Simulation summary

HSE06 ΔSCF on r2SCAN geometries run on 2H-tungsten disulphide (P63/mmc, #194), chlorine–tantalum defect pair (Cl(S)–Ta(W)), 2H polytype, at the measured lattice, charge 0, atom: Ta with 5 S at 2.42 to 2.43 Å and 1 Cl at 2.50 Å, part of the defect (remark: such values missed their lab check, which had only other elements; the frozen core may make Ta's shifts 10 to 20% too large) finished: Ta 4f binding energy minus that of tantalum substituting for tungsten in charge state -1 = 0.75 eV